## TiNi2Pt2 in C2/m
DFT-r2SCAN results
DOS near E_F (about ±0.4 eV): 1.175 states/eV per atom
largest normal-mode wavenumber at the simulation cell's Brillouin-zone center: 233.7 cm-1
mixing energy relative to TiNi4 and TiPt4 in the I4/m structure: -69.56 meV atom⁻¹

## Cd2Hg4SeS5 in Cm
MACE-MPA-0+D3(BJ) (machine-learned potential) results
volume per atom: 26.4 Å3/atom

## BaScS2F in P4/mmm
PET-MAD-S 1.6 (machine-learned potential) results
wavenumber of the lowest-lying optical phonon at the Brillouin zone centre (negative if imaginary): 75.06 cm-1
average lattice thermal conductivity at 300 K: 4.858 W/(m·K)
lattice thermal conductivity perpendicular to the c axis at 300 K: 4.587 W/(m·K)
lattice thermal conductivity parallel to c (300 K): 5.399 W/(m·K)
average lattice thermal conductivity of the isotopically pure crystal at 300 K: 4.874 W/(m·K)

## HgZn5S5Se in P3m1
Stillinger-Weber (force field) results
Hill shear modulus: 27.94 GPa
Hill Young's modulus E_H: 75.32 GPa
second-order elastic constant C11: 118.6 GPa
second-order elastic constant C12: 62.16 GPa
second-order elastic constant C13: 62.32 GPa
second-order elastic constant C33: 132.3 GPa

## GaAs in P63/mmc
RPA@r2SCAN results
formation energy from the elements: 0.00 eV per atom
experimental value: GaAs (F-43m): formation enthalpy = -71 kJ/mol (298 K)

## Li2InGaO4 in I-4
DFT-r2SCAN results
computed minimum direct band gap: 2.853 eV

## Cd5Hg3Se4Te4 in R3m
DFT-r2SCAN results
volume per atom: 32.2 Å3/atom

## MnZn12 in Im-3, at the lattice parameters of MnAl12
DFT-r2SCAN results
net spin moment: 0.28 Bohr magnetons per atom

## NaBiZr2O6 in Imm2
DFT-HSE06 results
formation energy from the elements: -2.64 eV per atom

## Li2CdSiSeSTe2 in Cm
SevenNet-0+D3(BJ) (machine-learned potential) results
compression modulus: 29 GPa

## YNi3Cu2 in P6/mmm, biaxially strained by +1.5% in the (0001) plane, cell otherwise fixed
DFT-HSE06 results
computed band-gap energy: 0.00 eV

## Nowotny–Juza LiZnAs
PBEsol0 results
computed band-gap energy: 1.99 eV
experimental value: band gap = 1.5 eV (direct)

## RbMgTlF4 in I4mm
DFT-r2SCAN results
directionally averaged hole effective mass (harmonic mean): 1.181 m0

## PF3 in Ama2, under 2 GPa pressure
DD-RSH-CAM results
computed band-gap energy: 10.59 eV

## VCo2Zn in P4/mmm
WC results
volume per atom: 11.3 Å3/atom

## AgCdAlSe3 in Cm
r2SCAN+D3(BJ)-ATM results
m_e*: 0.14 m0